Computed values

amorphous SiO2 with 4.1 Si-CH3 groups/nm², surface Si atom (bonded to 2 O and C, and to O of the adsorbate; 1.8 Å below the adsorbate-free surface's top heavy atom) beside reacted benzaldehyde (turned into C8H9O (with CH3 from the slab, on Si)), adsorption density 0.69 nm⁻²
functional: r2SCAN on r2SCAN+rVV10 geometries
remark: one small patch, and a learned potential made the glass; other products may be lower
ground-state QTAIM charge of Si: 3.12 e
final-state Bader charge of Si, including the core-hole charge: 3.03 e